Calculated properties

At the GGA-PBEsol level, the (11-20) facet of rhombohedral CuYOS [No. 160] (9.5 Å film) shows an ionization potential of 4.16 eV.
At the r²SCAN level, a neutral Ta-on-V antisite (site 1 of 3) in TaVN2 [P3] (36-atom cell) (remark: doubtful) shows a near-Fermi-level density of states (DOS, window half-width ≈ 0.4 eV) of 0.253 states/eV per atom.
According to GGA-PBE, a neutral Ba vacancy in Li2BaSi [Pmmn] (32-atom cell) has an average outward movement of the atoms coordinating the defect site of -0.035 Å and a maximum host-atom displacement of 0.201 Å.
According to DFT-LDA, Sn2SSe2Te [Pm] (remark: doubtful: it includes the strain energy of another functional's geometry) has a ΔH_f of -0.29 eV per atom.
According to DFT-LDA, Cl on the O site (ClO) (next to 3 Mg and 3 Zn) in monoclinic ordered Mg0.5Zn0.5O [No. 12] (1 in 16) (remark: doubtful: it includes the strain energy of another functional's geometry) has an energy of substitution of 4.91 eV.
According to GGA-PBEsol, cubic Li3GdAg4 [No. 229] has a ΔH_f of -0.09 eV per atom.
According to RPBE+D3, alpha-quartz SiO2 [No. 154] has a theoretical VBM–CBM gap of 6.07 eV. In the lab, it shows a band gap of 9.0 eV (quartz, approximate).
At the SCAN level, orthorhombic Pb4Hf2TiSnO12 [No. 44] (remark: doubtful: it includes the strain energy of another functional's geometry) shows a ΔH_f of -2.47 eV per atom.
At the GGA-PBEsol level, orthorhombic AlSb [No. 63] shows a cell length a of 5.605 Å, a cell length b of 6.272 Å, a c of 5.221 Å, a density ρ of 5.384 g/cm³, a nearest-neighbor distance averaged over all atoms of 2.802 Å and a smallest interatomic separation of 2.802 Å. In experiments on AlSb (zinc blende, F-43m), the density is 4.2775 g/cm³ (300 K, X-ray density).
According to DFT-LDA, monoclinic LaYTa2O8 [No. 5] has a cell length a of 6.997 Å, a cell length b of 10.99 Å, a c of 5.041 Å, a density ρ of 8.005 g/cm³, a nearest-neighbor distance averaged over all atoms of 1.957 Å and a β angle of the conventional unit cell of 129.8 degrees.
According to HSEsol, a neutral Sn-site vacancy (VSn) (site 1 of 3) in orthorhombic ordered Sn0.75Ge0.25O2 [No. 47] (24-atom cell) has a theoretical widest gap in the density of states around E_F of 0.467 eV, a theoretical HOMO-LUMO gap of 0.000 eV, a net spin magnetization integrated over the cell of 4 μB and a maximum spin magnetic moment on a single atom of 0.583 μB.
At the GGA-PBE level, Ca4Se3SO12 [Pm] shows an average nearest-neighbor distance around Se (CN = 3) of 1.738 Å and an average nearest-neighbor distance around S (CN = 3) of 1.561 Å.